Computed values

ordered Hf0.75Ti0.25O2 (P-43m, No. 215) was studied in DFT-PBE, where its calculated largest energy gap near the Fermi level equals 3.416 eV and its calculated energy separation between the highest filled and lowest empty states equals 3.416 eV. Sb-site Bi in NiO4Sb2 (P42/mbc, No. 135) (1 out of 8) was studied in DFT-PBE (remark: not the ground state), where its net μ_spin per cell equals 8 Bohr magnetons and its largest local magnetic moment (spin contribution) equals 1.562 Bohr magnetons. Within DFT-PBEsol, a (001) slab of C3HfTa2 (around 10 Å thick, {110} surface in the parent cubic setting) is found to have a calculated E_g of 0.00 eV. Within DFT-PBE, the (100) surface of WRuO4 (Cmmm) (3.4 Å film) is found to have an electron work function of 5.95 eV.